r2SCAN meta-GGA run on triclinic Hf₁₅SiO₃₂ (P1) finished: ΔEf = -3.71 eV per atom